According to PBEsol on HSE06 geometries, a vanadium atom occupying a silicon lattice site neighboring a chlorine atom occupying a carbon lattice site in 4H-silicon carbide (P6<sub>3</sub>mc) (4H polytype, charge -1, spin 3/2, on the hexagonal site of C and the hexagonal site of Si, about Cs symmetry, nucleus: V with 3 C at 1.99 to 2.00 Å and 1 Cl at 2.34 Å, part of the defect and with the most spin) has a net spin on the atom (in its Voronoi cell) of 2.095 electrons. According to DD-PBE0 on HSE06 geometries, Ag on Al's site in alpha-Al2O3 (R-3c) (charge +1, spin 1/2, about C1 symmetry, nucleus: Ag with 6 O at 1.96 to 2.12 Å, part of the defect and with the most spin) has a net spin on the atom (in its Voronoi cell) of 0.342 electrons. At the DD-PBE0 on HSE06 geometries level, a titanium atom occupying a zirconium lattice site neighboring a hafnium atom occupying a zirconium lattice site in baddeleyite (zirconia) (charge -2, spin 1, about C1 symmetry, nucleus: Ti with 7 O at 2.15 to 2.34 Å, part of the defect and with the most spin) shows a net spin on the atom (in its Voronoi cell) of 1.555 electrons. According to HSE06, N on O's site next to S on O's site in monoclinic HfO2 (P21/c) (charge 0, spin 1/2, on the O site with 4 Hf at a mean 2.20 Å and the O site with 3 Hf at a mean 2.08 Å, about C1 symmetry, nucleus: Hf with 6 O at 2.04 to 2.25 Å and 1 N at 2.33 Å, 2.33 Å from the atom with the most spin) (remark: this charge is never the stable one) has a net spin on the atom (in its Voronoi cell) of 0.039 electrons, a net s spin on the atom (in its PAW sphere) of 0.001 electrons, a net p spin on the atom (in its PAW sphere) of 0.004 electrons and a net d spin on the atom (in its PAW sphere) of 0.028 electrons. At the r2SCAN on HSE06 geometries level, a titanium atom occupying a hafnium lattice site neighboring an aluminum atom occupying a hafnium lattice site in ordered Hf<sub>0.5</sub>Zr<sub>0.5</sub>O<sub>2</sub> (Pc) (polar orthorhombic phase, Hf and Zr in alternate (001) planes, charge -2, spin 1/2, about C1 symmetry, nucleus: Ti with 6 O at 1.98 to 2.19 Å, part of the defect and with the most spin) shows a net spin on the atom (in its Voronoi cell) of 0.871 electrons. According to PBEsol on HSE06 geometries, a nitrogen atom occupying an oxygen lattice site neighboring an aluminum atom occupying a silicon lattice site in hafnon (hafnium silicate) (charge +3, spin 1/2, about C1 symmetry, nucleus: Si with 4 O at 1.62 to 1.64 Å, 3.02 Å from the atom with the most spin) has a net spin on the atom (in its Voronoi cell) of 0.001 electrons. According to HSE06, Sn on Si's site next to Te on Si's site in diamond cubic Si (Fd-3m) (charge +1, spin 1/2, about C3v symmetry, nucleus: Si with 4 Si at 2.35 to 2.36 Å, 3.62 Å from the atom with the most spin, mean of 6 alike) (remark: probably depends on the cell's size) has a net spin on the atom (in its Voronoi cell) of 0.010 electrons, a net s spin on the atom (in its PAW sphere) of 0.001 electrons and a net d spin on the atom (in its PAW sphere) of 0.001 electrons. According to PBEsol on HSE06 geometries, a selenium atom occupying a silicon lattice site in zinc-blende Si<sub>0.5</sub>Ge<sub>0.5</sub> (an ordered alloy, charge +1, spin 1/2, about Td symmetry, nucleus: Ge with 4 Si at 2.40 Å, 6.6 Å from the atom with the most spin, mean of 12 alike) has a net spin on the atom (in its Voronoi cell) of 0.001 electrons. At the HSE06 level, a nitrogen atom occupying an oxygen lattice site neighboring an indium atom occupying a tin lattice site in rutile tin dioxide (P4<sub>2</sub>/mnm) (charge +3, spin 1/2, about C1 symmetry, nucleus: Sn with 6 O at 2.01 to 2.16 Å, 3.18 Å from the atom with the most spin) shows a net spin on the atom (in its Voronoi cell) of 0.000 electrons, a net s spin on the atom (in its PAW sphere) of -0.001 electrons, a net p spin on the atom (in its PAW sphere) of -0.001 electrons and a net f spin on the atom (in its PAW sphere) of 0.001 electrons. At the HSE06 level, Be on Al's site next to Sc on Al's site in wurtzite AlN (P63mc) (charge +1, spin 1, about C1 symmetry, nucleus: Sc with 4 N at 2.02 to 2.14 Å, part of the defect, 3.77 Å from the atom with the most spin) shows a net spin on the atom (in its Voronoi cell) of 0.063 electrons, a net s spin on the atom (in its PAW sphere) of 0.005 electrons, a net p spin on the atom (in its PAW sphere) of 0.024 electrons and a net d spin on the atom (in its PAW sphere) of 0.058 electrons. At the PBEsol on HSE06 geometries level, a niobium atom occupying a gallium lattice site in monoclinic gallium oxide (charge +1, spin 1/2, on the Ga site with 6 O at a mean 2.00 Å, about Cs symmetry, nucleus: Nb with 6 O at 1.97 to 2.14 Å, part of the defect and with the most spin) shows a net spin on the atom (in its Voronoi cell) of 0.701 electrons. According to DD-PBE0 on HSE06 geometries, the arsenic–vacancy pair (E center) in germanium-I (at the measured lattice, charge 0, spin 1/2, about Cs symmetry, nucleus: Ge with 3 Ge at 2.47 to 2.48 Å, with the most spin) (remark: probably depends on the cell's size; sensitive to the k-mesh) has a net spin on the atom (in its Voronoi cell) of 0.236 electrons. At the HSE06 level, an oxygen divacancy in zircon (ZrSiO<sub>4</sub>) (charge +1, spin 1/2, about C2v symmetry, nucleus: Si with 2 O at 1.65 Å, with the most spin) shows a net spin on the atom (in its Voronoi cell) of 0.360 electrons, a net s spin on the atom (in its PAW sphere) of -0.005 electrons, a net p spin on the atom (in its PAW sphere) of 0.081 electrons and a net d spin on the atom (in its PAW sphere) of 0.010 electrons. At the PBEsol on HSE06 geometries level, N on P's site next to interstitial H in zinc-blende GaP (F-43m) (charge 0, spin 1/2, about C3v symmetry, nucleus: P with 4 Ga at 2.36 Å, 4.32 Å from the atom with the most spin, mean of 3 alike) shows a net spin on the atom (in its Voronoi cell) of 0.000 electrons. At the HSE06 level, an arsenic-site vacancy neighboring a gallium-on-arsenic antisite defect in zinc-blende gallium arsenide (charge 0, spin 1/2, about C1 symmetry, nucleus: Ga with 4 Ga at 2.41 to 2.58 Å, part of the defect and with the most spin) shows a net spin on the atom (in its Voronoi cell) of 0.237 electrons, a net s spin on the atom (in its PAW sphere) of 0.001 electrons, a net p spin on the atom (in its PAW sphere) of 0.188 electrons and a net d spin on the atom (in its PAW sphere) of 0.016 electrons.